Compound & Theory & W_sep [J m-2] & d_min (film–substrate) [Å] & Interface dipole potential step ΔV [eV] \\
\hline
tetragonal ZnF₂(100)/cubic Si(100) junction, lattice match 3 & r²SCAN+rVV10 & 1.35 & 1.67 & -0.296 \\